Computed values

[r²SCAN] Heusler Pd2TiSn in Fm-3m: density of states at the Fermi level with spin-orbit coupling = 0.57 per eV per atom
[r2SCAN+rVV10] TlCuZrTe3 in P21/m: V_zz(Tl) = 7.53 ×10²¹ V/m², asymmetry parameter η of the Tl EFG tensor = 0.14, V_zz(Cu) = 1.85 ×10²¹ V/m², asymmetry parameter η of the Cu EFG tensor = 0.07, absolute value of eQV_zz/h at the copper nucleus = 9.85 MHz, highest Cu NQR frequency = 4.93 MHz